Computed values

At the HSE06 level, a W_Al center in AlN (charge 0, spin 3/2, about Cs symmetry, nucleus: Al with 4 N at 1.87 to 1.90 Å, 3.18 Å from the atom with the most spin, mean of 2 alike) (remark: the ground state is unsure; the isotropic part lacks core polarization) shows a smallest-magnitude principal value of the ²⁷Al hyperfine tensor of 11.2 MHz, an intermediate-magnitude principal value of the ²⁷Al hyperfine tensor of 11.6 MHz and a largest-magnitude principal component of A(²⁷Al) of 14.1 MHz.